Calculated properties

formula  space group  system  functional  remark  result
Au5Cu3  I4mm  -  PBEsol  -  average volume per atom 15.0 Å³/atom
Mg2SnSe4  Fd-3m  -0.8% biaxial strain in the (001) plane  HSE06  -  calculated band gap E_g 0.49 eV
LaYMn2Al6  Fm-3m  -  HSE06  -  average DOS within approximately ±0.2 eV of the Fermi level 0.216 states/eV per atom
Ca8Co  Fm-3m  -  r2SCAN+rVV10  doubtful  average DOS within approximately ±0.2 eV of the Fermi level 0.749 states/eV per atom
SnC9Si2  P-4m2  uniaxial strain ∥ [110]: +3.6%  PBEsol  -  average DOS within approximately ±0.4 eV of the Fermi level 0.063 states/eV per atom; strain energy 12.28 meV per atom; applied uniaxial stress (σ > 0 for tension) 13.38 GPa
Ca4Ni4AlCd  Pmmm  -  PBEsol  -  calculated band gap E_g 0.00 eV
nickel thiogallate  C2/m  under biaxial strain of -4.5% in the (001) plane  HSE06+D3(BJ)  -  net magnetic moment μ 0.00 μB/atom
Hf3V4N7  C2/m  on the lattice of Hf3Nb4N7  LDA  -  average DOS within approximately ±0.4 eV of the Fermi level 0.329 states/eV per atom
RbCrTe2O8  P-3  -  CHGNet 0.3.0 (machine-learned potential)  -  c44 10.21 GPa; Hill-averaged Poisson ratio 0.280; longitudinal sound velocity v_l (polycrystalline) 2.982 km s⁻¹; speed of sound (shear waves, polycrystal) 1.647 km s⁻¹; elastic Debye temperature θ_D 208.1 K
Pt7Sn  Fm-3m  -  RPA@r2SCAN  -  formation enthalpy -0.22 eV/atom
InGa6N4As3  R3m  -  vdW-DF  -  average DOS within approximately ±0.4 eV of the Fermi level 0.101 states/eV per atom
Fe3CuPtNi7  Pmmm  -  r2SCAN+rVV10  -  net magnetic moment μ 1.25 μB/atom